Al4 W1 [P1, No. 1], Al-site Fe (FeAl) (site 5 of 7), 1 of 24 replaced / r2SCAN meta-GGA / density of states within about 0.4 eV of the Fermi energy 0.315 states/eV per atom / spin polarization near E<sub>F</sub> 1.92 % / total magnetization of the cell 3.169 μB / largest atomic spin magnetic moment 2.857 μB
ordered Ta<sub>0.5</sub>Nb<sub>0.5</sub>W [F-43m, No. 216], Ta-site Zr (ZrTa), 12.5% Zr-doped / r2SCAN meta-GGA / density of states within about 0.4 eV of the Fermi energy 0.728 states/eV per atom
Au1 Sn3 Te4 [R3m, No. 160], neutral Te-on-Sn antisite (TeSn) (site 1 of 3), 32-atom supercell / HSE06 hybrid DFT / density of states within about 0.4 eV of the Fermi energy 0.272 states/eV per atom
Ag7 Pt5 [Pm, No. 6], neutral Pt vacancy (VPt) (site 1 of 5), 36-atom supercell / r2SCAN meta-GGA / density of states within about 0.4 eV of the Fermi energy 0.441 states/eV per atom
Bi2Te3-type indium sesquitelluride [R-3m, No. 166], In-site Ta (TaIn), 25% Ta-doped / HSE06 hybrid DFT / density of states within about 0.4 eV of the Fermi energy 0.389 states/eV per atom
Ca1 In1 Mg1 Sc1 [F-43m, No. 216], Mg-site Cd (CdMg), 1 of 8 replaced / rev-vdW-DF2 / density of states within about 0.4 eV of the Fermi energy 0.675 states/eV per atom
Sc3Ni8In [P3m1] / HSEsol / density of states within about 0.4 eV of the Fermi energy 0.468 states/eV per atom
ordered Sc<sub>3.5</sub>Ga<sub>1.5</sub>N [Cmmm, No. 65], neutral Ga self-interstitial (Ga<sub>i</sub>), 24-atom supercell / DFT (PBEsol) / density of states within about 0.4 eV of the Fermi energy 0.478 states/eV per atom